Task: estimate the r2SCAN+D3(BJ) result for In$_{2}$H$_{2}$SeS [P$\bar{1}$] (2/2 superlattice).
Answer: directionally averaged hole effective mass (harmonic mean) 2.187 m_e

Task: estimate the DFT (PBEsol) result for Au$_{4}$K$_{2}$AsP [C2] (3/3 superlattice) (remark: doubtful: the gap is so narrow that the bands may be inverted).
Answer: directionally averaged hole effective mass (harmonic mean) 0.132 m_e

Task: estimate the HSE06 hybrid DFT result for Au$_{2}$Cs$_{2}$TeSe [C2/m] (2/2 superlattice).
Answer: directionally averaged hole effective mass (harmonic mean) 0.755 m_e

Q: What does AM05 give for Al$_{2}$S$_{2}$Te [I4$_{1}$md]?
A: The directionally averaged hole effective mass (harmonic mean) is 1.721 m_e.

Task: estimate the DFT (PBEsol) result for CdHgC2N4 [R-3m] (2 + 2 superlattice).
Answer: directionally averaged hole effective mass (harmonic mean) 1.004 m_e

Task: estimate the optB86b-vdW result for Zn4S2TeSe [I-4] (1 + 1 superlattice).
Answer: directionally averaged hole effective mass (harmonic mean) 0.300 m_e

Task: estimate the r2SCAN meta-GGA result for Ag$_{2}$CaSr$_{3}$Sb$_{2}$ [P$\bar{4}$m2] (remark: doubtful: the gap is so narrow that the bands may be inverted).
Answer: directionally averaged hole effective mass (harmonic mean) 0.072 m_e

Q: What does r2SCAN meta-GGA give for MgSnSeTe [P6$_{3}$mc]?
A: The directionally averaged hole effective mass (harmonic mean) is 0.466 m_e.

Task: estimate the r2SCAN+D3(BJ) result for PtZrSSe$_{3}$ [Cm].
Answer: directionally averaged hole effective mass (harmonic mean) 0.975 m_e

Q: What does r2SCAN+D3(BJ) give for ordered Hf$_{0.5}$Ti$_{0.5}$S$_{2}$ [P$\bar{3}$m1] (1/1 superlattice)?
A: The directionally averaged hole effective mass (harmonic mean) is 0.660 m_e.

Task: estimate the r2SCAN meta-GGA result for MgPb2SnSe4 [C2/m].
Answer: directionally averaged hole effective mass (harmonic mean) 0.208 m_e

Q: What does r2SCAN+rVV10 give for Sn2SeS [Pm] (1 + 1 superlattice)?
A: The directionally averaged hole effective mass (harmonic mean) is 0.152 m_e.